{"formula": "4H-SiC", "case": "vanadium incorporated on the Si sublattice paired with Mg incorporated on the Si sublattice, 4H polytype, charge -2, spin 1/2, on the quasi-cubic site of Si and the quasi-cubic site of Si, about C1 symmetry, nucleus: Si with 4 C at 1.85 to 1.89 Å, 3.1 Å from the atom with the most spin", "xc": "PBEsol on HSE06 geometries", "spin-up minus spin-down electron count in the atom's Voronoi cell [electrons]": 0.011}
{"formula": "non-crystalline In–Ga–Zn oxide with [In]:[Ga]:[Zn] = 4:2:3", "case": "O atom (neighbours In at 2.05 Å (which has 5 O), In at 2.06 Å (5 O), In at 2.14 Å (5 O); 2.54 Å from the defect) at an O vacancy with one H 3.5 Å away (charge -1; as H on metal; the missing O was bonded to 3 In and 1 Zn; the metals nearest to the vacant site are In at 1.9 Å, In at 2.2 Å, In at 2.2 Å, In at 2.4 Å and Zn at 2.9 Å)", "xc": "DFT-r2SCAN", "remark": "such values missed their lab check; a learned potential made the glass; it may ionize in a larger cell; metals trap two of the electrons, and in HSE06 such forms are almost never as stable as charge +1", "nuclear quadrupole coupling constant C_Q of ¹⁷O [MHz]": 3.07, "η (EFG)": 0.27}
{"formula": "a 4-layer stack of MoSi2N4 in AbBcBbA BcCaCcB CaAbAaC BcCaCcB stacking", "case": "sites lettered from the bottom, anions in capitals", "xc": "rev-vdW-DF2", "remark": "not checked against measurements", "E_VBM − E_vac (top side) [eV]": -5.429, "conduction band minimum relative to the top vacuum level [eV]": -3.968}
{"formula": "non-crystalline In–Ga–Zn oxide with [In]:[Ga]:[Zn] = 2:3:1", "case": "Ga atom (neighbours O at 1.83, 1.84 and 1.85 Å; H at 1.62 Å; nearest metal Ga at 3.19 Å; 1.62 Å from the defect) at an O vacancy holding one H (charge +1; as H on metal; the missing O was bonded to 2 In and 2 Ga; nearest metals Ga at 1.9 Å, In at 2.3 Å, Ga at 2.5 Å, In at 2.8 Å and Ga at 3.6 Å)", "xc": "LAK on r²SCAN geometries", "remark": "such values missed their lab check; a learned potential made the glass", "C_Q (e²qQ/h) of ⁷¹Ga [MHz]": 2.9, "η (EFG)": 0.64}
{"formula": "baddeleyite (ZrO2)", "case": "Ru incorporated on the Zr sublattice (Ru_Zr), charge +1, spin 3/2, about C1 symmetry, nucleus: Zr with 7 O at 2.04 to 2.25 Å, 3.2 Å from the atom with the most spin", "xc": "PBEsol on HSE06 geometries", "spin-up minus spin-down electron count in the atom's Voronoi cell [electrons]": 0.006}
{"formula": "activated complex in the gas-phase protolytic reaction between Ta(CH3O)5 and N2H4 that yields Ta(NH2NH)(CH3O)4 and CH3OH", "case": "singlet reaction channel", "xc": "ωB97X-D3(BJ)", "absolute value of the imaginary frequency [cm-1]": 646, "sum of Hirshfeld atomic charges Σq over the fragment from reactant 1 [e]": 0.03}
{"formula": "clean Si(001) 2×1 surface terminated by two atomic layers of Ge", "case": "neutral Bi atom on Si's site, 2.36 nm² surface cell", "xc": "rev-vdW-DF2//r²SCAN+rVV10", "remark": "r2SCAN+rVV10 missed its lab check; includes a rearrangement of the surface; may include the trapping of the dopant's carrier; the reference's carrier lies at the surface, so it depends on that one's depth", "E_seg(9→3), site below a dimer row, negative = favourable [eV]": -0.61}
{"formula": "the gas-phase dissociation GaMe3(thf) → GaMe3 + THF", "case": "thf: tetrahydrofuran", "xc": "r²SCAN-D4//ωB97X-D3(BJ)", "remark": "not checked against measurements", "bond dissociation energy (BDE) at 0 K [eV]": 0.63}
{"formula": "Bi cluster with 6 atoms on a free-standing MoS2 single layer containing V_S at one in 16 top S sites", "case": "no chemical reaction with the support", "xc": "rev-vdW-DF2", "remark": "the same calculation in r2SCAN+rVV10 missed its lab check; only one of the forms has an atom in the vacancy; the flat form isn't level", "total energy difference, heaped or upright configuration minus flat-lying configuration [eV]": -3.06}
{"formula": "pristine (10-10)-oriented slab of wurtzite-phase ZnO", "case": "F atom (bonded to 3 Zn of the surface) of the adsorbed product of the step WF5* → WF4* + F* (earlier: WF6 dissociates at its bond to F), coverage = 0.75/nm2", "xc": "PBEsol ΔSCF on r²SCAN+rVV10 geometries", "remark": "not checked against measurements; the product may have lower forms", "F 1s binding energy shift relative to F bonded to W in gas-phase WF6 [eV]": -3.21}
{"formula": "N on O's site with added F near the interface of amorphous SiO2 on amorphous InGaZnO4", "case": "6.5 Å into the amorphous InGaZnO4 from interface 1", "xc": "DFT-r2SCAN", "remark": "one site in one model; its depth differs with its charge; not checked against measurements", "binding energy Eb referenced to an isolated F atom, positive for a bound state, with the defect charge unchanged at -1 [eV]": 3.04, "F binding energy with EF at the conduction band edge of a-InGaZnO4 (free-atom reference, positive = bound) [eV]": 3.81}
{"formula": "aqueous-phase Si–O bond cleavage by H2O in a Si(CH3)(OH)2-OH cluster model of low-k organosilicate glass", "case": "3 additional explicit water molecules, pure water, associative mechanism", "xc": "ωB97M-V/C-PCM//B3LYP-D4", "remark": "this method missed its lab check", "maximum Gibbs energy rise from the reactants or any minimum to a later transition state at 25 °C [kJ mol⁻¹]": 120.3, "per-bond log10 TST rate (rate in s⁻¹) in water alone at T = 25 °C": -8.3}
{"formula": "HfO2(001) (monoclinic, clean surface)", "case": "surface Hf atom (bonded to 6 O; 0.8 Å below the adsorbate-free surface's top heavy atom) beside intact adsorbed BF3, coverage = 0.95/nm2", "xc": "HSE06 ΔSCF on r²SCAN+rVV10 geometries", "remark": "its lab check passed, but had no case like this; the surface is metastable, as it has a lower form; partly dissociated, with a bond stretched by over 18%; its calibration, in a metal, may not carry over; at best metastable, as a reacted form is lower; a bond of the surface opens; less sure for a transition metal in a compound", "Hf 4f7/2 core ionization energy (relative to the vacuum level of the surface with no adsorbate, calibrated using one experimental peak) [eV]": 22.18}
{"formula": "gaseous SiEtCl3", "case": "name: trichloro(ethyl)silane", "xc": "binary-encounter-Bethe (BEB) theory on G0W0 levels//ωB97X-D3(BJ)", "remark": "not checked against measurements", "total electron impact ionisation cross-section at 100 eV [Å²]": 17.8, "total electron impact ionisation cross-section at 200 eV [Å²]": 13.8, "total electron impact ionisation cross-section at 500 eV [Å²]": 7.87, "total electron impact ionisation cross-section at 1000 eV [Å²]": 4.71}
{"formula": "BiSbTe3", "sg": "P2/m", "case": "Rh on Sb's site, an ordered alloy, in the growth that favours it most, with chemical potentials relative to the elements of -1.4 eV for Rh and -0.27 eV for Sb", "xc": "r²SCAN+rVV10 with HSE06 band edges", "remark": "an unsure finite-size correction; not checked against measurements", "formation energy at the VBM for charge state 0 [eV]": 1.10, "ΔHf (EF = E_VBM + Eg/2) [eV]": 1.10}
{"formula": "Ir(111) (clean surface)", "case": "C atom (in C5H7CuO2; bonded to O and 2 C; one of 2 alike) of the adsorbed product of the step Cu(acac)2 → Cu(acac)* + acac*, coverage = 0.98/nm2", "xc": "RPBE ΔSCF on r²SCAN+rVV10 geometries", "remark": "its lab check passed, but had no case like this; the product may have lower forms; a charge-transfer final state, so the main line may lie higher", "EB(C 1s) (EF = 0, calibrated to one experimental line) [eV]": 285.89}
{"formula": "intermediate of the gas-phase ligand exchange ScCp2Cl + Zn(C2H5)2 → Sc(C2H5)Cp2 + Zn(C2H5)Cl", "case": "multiplicity 1, old and new bonds coexisting, off-pathway", "xc": "ωB97X-D3(BJ)", "Sc-Cl bond length (bond that breaks during the reaction) [Å]": 2.50, "bond order (Mayer) of the Sc–Cl bond broken on going from reactants to products": 0.66, "Zn-C bond length (bond that breaks during the reaction) [Å]": 2.06, "bond order (Mayer) of the Zn–C bond broken on going from reactants to products": 0.67, "distance between the Sc and C atoms that become bonded in the reaction [Å]": 2.51, "MBO(Sc–C) for the bond formed during the reaction": 0.41}
{"formula": "AlN", "case": "O-C pair (O_N–C_N), charge -1, spin 1/2, about Cs symmetry, nucleus: Al with 4 N at 1.89 to 1.93 Å, 2.94 Å from the atom with the most spin", "xc": "PBEsol on HSE06 geometries", "remark": "this charge is never the stable one", "e²qQ/h of ²⁷Al [MHz]": -2.56, "spin-up minus spin-down electron count in the atom's Voronoi cell [electrons]": 0.046}
{"formula": "CH2CCH(ads) → CH2CC(ads) + H(ads) on Al/Cu-terminated θ-CuAl2(101)", "xc": "r²SCAN+rVV10//rev-vdW-DF2", "remark": "not checked against measurements", "ΔEr (each adsorbed species calculated separately) [eV]": 0.49}
{"formula": "non-crystalline In–Ga–Zn oxide with [In]:[Ga]:[Zn] = 1:1:4", "case": "Zn atom (bonded to 5 O; 2.53 Å from the defect) at interstitial H (charge +1; as a hydroxyl; nearest metals Zn at 2.4 Å, In at 2.5 Å, Zn at 2.5 Å, In at 2.6 Å and Zn at 2.7 Å)", "xc": "DFT-r2SCAN", "remark": "such values missed their lab check; a learned potential made the glass; includes a lasting rearrangement of the glass", "nuclear quadrupole coupling constant C_Q of ⁶⁷Zn [MHz]": -23.8, "η (EFG)": 0.67}
{"formula": "β-Si3N4(0001) with 6.0 OH and 6.0 NH per nm²", "case": "etch step (*N)2SiF2 + HF(g) + H2O(g) → (*N)SiF3 + *NH + H2O(g) (HF breaking the Si-N back bond, with H2O as the proton's relay; once the site has reacted with 1 HF; the site also has a dative bond to *NH2), 1.50 nm² cell", "xc": "RPBE//r²SCAN+rVV10", "remark": "not checked against measurements; the surface is metastable, as it has a lower form", "coadsorption energy E_coads of both reactant molecules (negative = bound) [eV]": -0.88, "overall reaction energy (isolated reactants to isolated products) [eV]": 0.11, "reaction energy before product desorption (relative to isolated reactants) [eV]": -0.08}
{"formula": "the aqueous cleavage of the Si-F bond of Si(SiH3)3-F (a cluster model of silicon after a halogen's etch) by acid hydrolysis with H3O⁺", "case": "4 further explicit waters, etchant at 1 mol/L, associative path", "xc": "ωB97M-V/C-PCM//B3LYP-D4", "remark": "this method missed its lab check; in ωB97M-V/SMD it lies below a neighboring minimum, so is no barrier from that side; probably too high, as the hydronium must stay beside the bond", "ΔG(TS2, Si–F cleavage + H transfer) vs. separated reactants at 25 °C [kJ mol⁻¹]": 74.8}
{"formula": "reaction SiH3N(CH3)2* → N(CH3)2* + SiH3* on Si-terminated MnP-type RhSi(011) (axes b < a < c) precovered with 10.1 F per nm²", "case": "surface cell area 1.58 nm²", "xc": "optB88-vdW//rev-vdW-DF2", "remark": "the same calculation in rev-vdW-DF2 missed its lab check on clean surfaces' barriers; the layer has a lower arrangement that the search missed; the barrier may be far too high, as the path may not begin at the reactant's lowest pose; the surface itself rearranges; counts from the reactant's rearranged layer; the top may be too high, as its layer is in a higher form than the reactant's; may include a further rebuilding of the surface; any barrier to entering the layer is left out; only an estimate, as no saddle converged; further bonds break past the saddle", "apparent activation energy relative to the gas-phase reactant [eV]": -0.75}
{"formula": "the aqueous oxidation of the Si-Si bond of Si(SiH3)3-SiH3 (a cluster model of silicon) by H2O2 with NH3", "case": "3 further explicit waters, etchant at 1 mol/L, its parts already together, multistep oxidation", "xc": "ωB97M-V/SMD//B3LYP-D4", "remark": "this method missed its lab check", "gas-phase ΔEel part of the activation Gibbs energy at 25 °C [kJ mol⁻¹]": 20.2, "continuum solvation term of the activation Gibbs energy ΔG‡ at 25 °C [kJ mol⁻¹]": -7.9, "ΔZPVE term in ΔG‡ (25 °C) [kJ mol⁻¹]": 6.8, "finite-temperature enthalpy correction to the Gibbs free energy barrier (without ZPVE) at 25 °C [kJ mol⁻¹]": 0.0, "-TΔS term in the Gibbs free energy barrier at 25 °C [kJ mol⁻¹]": 57.1}